Calculated properties

Q: What does r²SCAN give for SnVSc (space group P4/nmm)?
A: The largest spin moment within a sphere is 1.95 μB.